| Compound | Symmetry | Case | Method | Result | lab value |
|---|---|---|---|---|---|
| TaRh4Al5 | P4/mmm, #123 | - | r²SCAN | signed spin polarisation of the current (majority +, minority −) 0.00 %; lowest intraband plasma frequency over all polarization directions 3.48 eV; maximum plasma frequency over all directions 3.97 eV; resistivity × mean free path (ρλ) 20.0 10⁻¹⁶ Ω m²; ρ × λ (best axis) 17.6 10⁻¹⁶ Ω m²; ρ × λ (worst-case axis) 27.5 10⁻¹⁶ Ω m² | - |
| ScSbS3 | P21/m | - | optB86b-vdW | volume per atom 23 Å^3/atom | - |
| zinc-blende ZnSe | F-43m | - | r²SCAN+rVV10 | bulk modulus B 68 GPa | bulk modulus = 60 GPa (zincblende) |
| HfZr3O | Pm-3m | - | r²SCAN+rVV10 | net spin moment 0.0 μB per atom | - |
| Ti2WB2 | P4/mbm, #127 | (111) face | r²SCAN | E_surf 3.3 J/m^2 | - |
| HfZr4TiSi4 | P4/m, #83 | (100) face | r²SCAN | E_surf 2.2 J/m^2 | - |
| Ag16InGa15Se24S8 | P1 | - | HSE | volume per atom 24 Å^3/atom | - |
| AlTaO4 | I41md | - | r²SCAN | bulk modulus B 238 GPa | - |
| Ta2Rh5Ga | Pbam | - | r²SCAN | enthalpy of formation -0.7 eV/atom | - |
| double perovskite LiBa2ReO6 | Fm-3m | - | HSE | calculated bandgap 3.2 eV | - |
| Sr3In4Pb | Cmcm, #63 | - | GGA-PBEsol | calculated bandgap 0.0 eV | - |
| Ba24Mn7SiO40 | I-4m2, #119 | - | r²SCAN+U | maximum local magnetic moment 2.36 μ_B; magnetic polarization J 0.03 T; magnetic energy difference ΔE = E_other − EFM (lowest-energy other order) -3 meV per magnetic atom | - |